## Ge6Si3C (#8)
PBE+D3(BJ) results
remark: doubtful: it includes the strain energy of another functional's geometry
energy of mixing ΔE_mix (reference states: Ge3Si2 and Ge3C2, both in space group Cm): 45.89 meV atom⁻¹